Computed values

LAK on r2SCAN geometries predicts that an O atom (bonded to 1 In and 2 Ga; 3.23 Å from the defect) at an O vacancy holding one H (charge +1; as H on metal; the missing O was bonded to 1 In, 1 Ga and 1 Zn; nearest metals Ga at 1.8 Å, Zn at 2.3 Å, In at 2.6 Å, Ga at 3.2 Å and Zn at 3.3 Å) in amorphous In-Ga-Zn-O (In:Ga:Zn = 1:2:1) (remark: such values missed their lab check; a learned potential made the glass) has a ¹⁷O QCC (C_Q) of 5.70 MHz. HSE06 on r2SCAN geometries gives an O atom (bonded to 4 In at 2.09 to 2.25 Å) (the higher in coupling of 2 such) in a-InGaO (In:Ga = 3:1) (defect-free, quenched sample 8) (remark: such values missed their lab check; a learned potential made the glass) a ¹⁷O QCC (C_Q) of -1.68 MHz. r2SCAN gives an O atom (bonded to 4 In; 3.58 Å from the defect) at interstitial H (charge -1; as a hydroxyl; nearest metals In at 2.5 Å, In at 2.6 Å, Ga at 2.6 Å, In at 2.6 Å and In at 2.8 Å) in amorphous In-Ga-Zn oxide (In:Ga:Zn = 3:2:1) (remark: such values missed their lab check; a learned potential made the glass; it may ionize in a larger cell; metals trap two of the electrons, and in HSE06 such forms are almost never as stable as charge +1) a ¹⁷O QCC (C_Q) of -2.86 MHz and a quadrupole asymmetry parameter η of 0.77. r2SCAN gives an O atom (bonded to 2 In and 1 Ga at 1.83 to 2.08 Å) in amorphous In-Ga-Zn-O (In:Ga:Zn = 3:1:1) (defect-free, quenched sample 5) (remark: such values missed their lab check; a learned potential made the glass) a ¹⁷O QCC (C_Q) of 5.33 MHz and a quadrupole asymmetry parameter η of 0.50. HSE06 on r2SCAN geometries predicts that an O atom (bonded to 1 In and 2 Ga; 3.22 Å from the defect) at an O vacancy (charge 0; the missing O was bonded to 3 Ga; nearest metals Ga at 1.5 Å, Ga at 1.7 Å, Ga at 1.9 Å, Ga at 3.6 Å and Ga at 3.6 Å) in a-InGaO (In:Ga = 1:5) (remark: such values missed their lab check; a learned potential made the glass) has a ¹⁷O QCC (C_Q) of 5.49 MHz. r2SCAN gives an O atom (bonded to 2 Ga and 2 Zn; to 2 Ga and 1 Zn without the defect; 3.35 Å from the defect) at interstitial H (charge -1; as a hydroxyl; nearest metals Zn at 2.3 Å, Zn at 2.5 Å, Zn at 2.5 Å, Zn at 2.6 Å and Ga at 2.9 Å) in amorphous In-Ga-Zn-O (In:Ga:Zn = 1:1:4) (remark: such values missed their lab check; a learned potential made the glass; it may ionize in a larger cell; metals trap two of the electrons, and in HSE06 such forms are almost never as stable as charge +1; includes a lasting rearrangement of the glass) a ¹⁷O QCC (C_Q) of 4.55 MHz and a quadrupole asymmetry parameter η of 0.57. r2SCAN predicts that an O atom (bonded to 2 Ga and 1 Zn at 1.80 to 1.93 Å) in a-GaZnO (Ga:Zn = 2:1) (defect-free, quenched sample 4) (remark: such values missed their lab check; a learned potential made the glass) has a ¹⁷O QCC (C_Q) of 5.24 MHz and a quadrupole asymmetry parameter η of 0.40. r2SCAN gives an O atom (bonded to 2 Ga and 1 Zn; 3.71 Å from the defect) at an O vacancy (charge +2; the missing O was bonded to 3 Ga and 1 Zn; nearest metals Ga at 2.1 Å, Ga at 2.3 Å, Ga at 2.3 Å, Zn at 2.4 Å and Ga at 3.0 Å) in amorphous In-Ga-Zn-O (In:Ga:Zn = 1:3:2) (remark: such values missed their lab check; a learned potential made the glass) a ¹⁷O QCC (C_Q) of 5.76 MHz and a quadrupole asymmetry parameter η of 0.54. LAK on r2SCAN geometries predicts that an O atom (bonded to 3 Ga; 3.58 Å from the defect) at interstitial H (charge +1; as a hydroxyl; nearest metals Ga at 2.4 Å, Ga at 2.4 Å, Ga at 2.7 Å, In at 3.1 Å and Ga at 3.1 Å) in amorphous In-Ga-Zn-O (In:Ga:Zn = 1:4:1) (remark: such values missed their lab check; a learned potential made the glass) has a ¹⁷O QCC (C_Q) of 5.73 MHz. r2SCAN predicts that an O atom (bonded to 1 In and 3 Zn at 1.97 to 2.10 Å) in amorphous In-Ga-Zn-O (In:Ga:Zn = 2:1:3) (defect-free, quenched sample 7) (remark: such values missed their lab check; a learned potential made the glass) has a ¹⁷O QCC (C_Q) of -2.92 MHz and a quadrupole asymmetry parameter η of 0.86. HSE06 on r2SCAN geometries gives an O atom (bonded to 4 Zn at 1.87 to 2.28 Å) in a-GaZnO (Ga:Zn = 1:1) (defect-free, quenched sample 4) (remark: such values missed their lab check; a learned potential made the glass) a ¹⁷O QCC (C_Q) of -3.38 MHz. HSE06 on r2SCAN geometries gives an O atom (bonded to 3 Ga; 2.71 Å from the defect) at an O vacancy (charge 0; the missing O was bonded to 3 Ga; nearest metals Ga at 1.4 Å, Ga at 1.6 Å, Ga at 2.3 Å, Ga at 3.1 Å and Ga at 3.6 Å) in glassy Ga2O3 (remark: such values missed their lab check; a learned potential made the glass) a ¹⁷O QCC (C_Q) of 5.88 MHz. HSE06 on r2SCAN geometries predicts that an O atom (bonded to 4 Zn at 1.99 to 2.20 Å) in amorphous In-Zn oxide (In:Zn = 1:5) (defect-free, quenched sample 5) (remark: such values missed their lab check; a learned potential made the glass) has a ¹⁷O QCC (C_Q) of 2.73 MHz. HSE06 on r2SCAN geometries gives an O atom (bonded to 1 In and 2 Ga; 3.00 Å from the defect) at an O vacancy holding one H (charge +1; as H on metal; the missing O was bonded to 1 In, 1 Ga and 1 Zn; nearest metals In at 1.7 Å, Zn at 2.1 Å, Ga at 2.4 Å, In at 3.2 Å and In at 3.4 Å) in amorphous In-Ga-Zn-O (In:Ga:Zn = 2:3:1) (remark: such values missed their lab check; a learned potential made the glass; includes a lasting rearrangement of the glass) a ¹⁷O QCC (C_Q) of 5.69 MHz. HSE06 on r2SCAN geometries predicts that an O atom (bonded to 1 In and 2 Ga; 3.46 Å from the defect) at an O vacancy with one H 3.2 Å away (charge -1; as H on metal; the missing O was bonded to 3 In and 1 Ga; the metals nearest to the vacant site are Ga at 1.7 Å, In at 1.8 Å, In at 2.5 Å, Ga at 3.6 Å and Ga at 3.7 Å) in amorphous In-Ga oxide (In:Ga = 1:1) (remark: such values missed their lab check; a learned potential made the glass; metals trap two of the electrons, and in HSE06 such forms are almost never as stable as charge +1) has a ¹⁷O QCC (C_Q) of 4.91 MHz. r2SCAN predicts that an O atom (bonded to 4 Zn; 3.15 Å from the defect) at interstitial H (charge +1; as a hydroxyl; nearest metals Ga at 2.4 Å, Zn at 2.5 Å, Ga at 2.7 Å, Zn at 2.8 Å and In at 2.9 Å) in amorphous In-Ga-Zn-O (In:Ga:Zn = 1:1:2) (remark: such values missed their lab check; a learned potential made the glass) has a ¹⁷O QCC (C_Q) of -2.10 MHz and a quadrupole asymmetry parameter η of 0.64.